Calculated properties

DFT-PBEsol run on S substituting for Cu at the Σ5 (310)[001] symmetric tilt grain boundary in θ-CuAl2, 1.1 solutes per nm² of boundary (remark: not checked against measurements; may include another fault beside the boundary) finished: segregation energy at the most favorable site relative to the corresponding bulk CuAl₂ site, negative if segregating = -0.95 eV